## β-Si3N4, H at an interstitial site adjacent to a C atom occupying a N lattice site, 3-coordinate N site, mean N–Si bond length 1.74 Å, spin-only moments 1 μB (charge -1) and 0 μB (charge -2), charge -2 in a higher-lying local minimum
HISS results
remark: one charge is never the lowest (negative U); the pair isn't bound at some charges; such values missed their lab check
lattice relaxation energy in charge state -1, starting from the relaxed structure of charge state -2: 2.09 eV
mean number of phonons emitted (Huang–Rhys factor) on relaxing in charge state -1 from the charge -2 geometry: 41
effective phonon energy ħΩ in charge state -1, along the -1/-2 configuration coordinate: 48 meV
lattice relaxation energy in charge state -2, starting from the relaxed structure of charge state -1: 1.53 eV
mean number of phonons emitted (Huang–Rhys factor) on relaxing in charge state -2 from the charge -1 geometry: 27
effective phonon energy ħΩ in charge state -2, along the -1/-2 configuration coordinate: 53 meV

## HfZrO4 (Pc), vacant O site adjacent to a Sc atom occupying a Hf lattice site, O site, CN = 2 Hf + 2 Zr, ⟨d⟩ = 2.19 Å, M = 0 μB (q = -1) and 1 μB (q = -2)
DD-r²SCAN results
remark: the pair isn't bound at some charges; from an extrapolated curve; such values missed their lab check
lattice relaxation energy in charge state -2, starting from the relaxed structure of charge state -1: 0.74 eV
mean number of phonons emitted (Huang–Rhys factor) on relaxing in charge state -2 from the charge -1 geometry: 18

## cubic In2O3, As atom occupying an O lattice site, overall spin moment 1 μB when the defect charge is +2, 0 μB when it is +1
HISS results
remark: it has rearranged away from the named sites; one charge is never the lowest (negative U); such values missed their lab check
lattice relaxation energy in charge state +2, starting from the relaxed structure of charge state +1: 0.87 eV
mean number of phonons emitted (Huang–Rhys factor) on relaxing in charge state +2 from the charge +1 geometry: 28
effective phonon energy ħΩ in charge state +2, along the +2/+1 configuration coordinate: 26 meV
lattice relaxation energy in charge state +1, starting from the relaxed structure of charge state +2: 0.91 eV
mean number of phonons emitted (Huang–Rhys factor) on relaxing in charge state +1 from the charge +2 geometry: 28
effective phonon energy ħΩ in charge state +1, along the +2/+1 configuration coordinate: 28 meV

## alpha-Al2O3 (R-3c), Mo atom occupying an Al lattice site, overall spin moment 1 μB when the defect charge is +2, 2 μB when it is +1
HISS results
remark: such values missed their lab check
lattice relaxation energy in charge state +2, starting from the relaxed structure of charge state +1: 1.26 eV
mean number of phonons emitted (Huang–Rhys factor) on relaxing in charge state +2 from the charge +1 geometry: 15
effective phonon energy ħΩ in charge state +2, along the +2/+1 configuration coordinate: 75 meV
lattice relaxation energy in charge state +1, starting from the relaxed structure of charge state +2: 1.31 eV
mean number of phonons emitted (Huang–Rhys factor) on relaxing in charge state +1 from the charge +2 geometry: 16
effective phonon energy ħΩ in charge state +1, along the +2/+1 configuration coordinate: 71 meV